DFT results

Within r²SCAN, La2IrAu3Al4 in C222 is found to have an a-axis length of 6.192 Å, a unit-cell parameter b of 6.239 Å and a unit cell dimension c of 10.47 Å. Within HSE06, In3Al2Sb5 in R3m is found to have a calculated largest gap near EF of 0.933 eV and a calculated energy of the lowest unoccupied state relative to the highest occupied state of 0.933 eV. MgTiPdIn in P4mm was studied in PET-OMat-S (machine-learned potential), where its B0 equals 75 GPa. O_i^0 in MgNi4O8 in R-3m (26-atom cell) was studied in PBEsol, where its total magnetic moment per cell equals 3.998 μB and its largest local spin magnetic moment μ_spin equals 1.399 μB. the (010) Tl2PdClBr3 surface in Amm2 (10.1 Å film) was studied in HISS, where its calculated smallest direct gap equals 2.858 eV. the (110) RhPt2Al3 surface in P4/mmm (6.2 Å film) was studied in r²SCAN, where its workfunction equals 5.0 eV. BaCoGa6 in P4/mmm was studied in LDA, where its electronic density of states near the Fermi level (within about 0.4 eV) equals 0.515 states/eV per atom. Within r²SCAN, Mn_Mg (next to 4 Ir, 4 Li and 6 Mg) in Li2MgIr in P-43m (1 in 8) is found to have an electronic density of states near the Fermi level (within about 0.4 eV) of 0.341 states/eV per atom, an electron spin polarization in an energy window around EF of 8.00 %, a total magnetic moment per cell of 4.29 μB and a largest local spin magnetic moment μ_spin of 3.945 μB.